Simulation summary

crystal  space group  system  functional  remark  result
Ga5AlAs6  R3  -  r2SCAN+rVV10  -  electron effective mass m* 0.09 m_0
TiSn3S4Se4  C2/m  +3% biaxial strain in the (010) plane, other dimensions held  DFT (LDA)  -  electronic density of states near the Fermi level (within about 0.4 eV) 0.352 states/eV per atom; strain energy 11.55 meV atom⁻¹; average in-plane normal stress (+ tensile, − compressive) 2.456 GPa
InAlPSb  P-4m2  -  SevenNet-l3i5 (machine-learned potential)  -  B0 51 GPa
TiGe3O8  Immm  -  rigid-ion Morse (force field)  -  volume per atom 9.7 Å³ per atom
LaSi2  P4332  -  rVV10  -  volume per atom 22.7 Å³ per atom
SrPbHf2O6  P4/mmm  -  SevenNet-l3i5 (machine-learned potential)  -  B0 164 GPa
MgZnO2  P3m1  P3m1 order with 17% unlike pairs  DFT-PBEsol  -  ΔHf -2.07 eV/atom
pyrochlore Bi2Sn2O7  -  +2% uniaxial strain along [001], other dimensions held  DFT-PBE  -  electron effective mass m* 0.39 m_0
LaScAl2O6  Fm-3m  -  DFT-PBEsol  without LO-TO splitting  highest Γ-point phonon frequency 845 1/cm
LiSi2C4  Amm2  -  DFT-PBE  -  theoretical density 2.117 g/cc; avg. NN distance rNN 1.690 Å; unit cell dimension a 3.884 Å; b lattice parameter 4.993 Å; lattice parameter c 8.991 Å; ⟨dNN⟩ (Si site, 4-fold coordination) 2.150 Å
Cs2VPbI6  Fm-3m  -  DFT-PBEsol  -  net magnetic moment μ 0.30 Bohr magnetons per atom
TaNbC2  R-3m  +2.25% biaxial strain in the (0001) plane  DFT-PBE  -  calculated band gap Eg 0.00 eV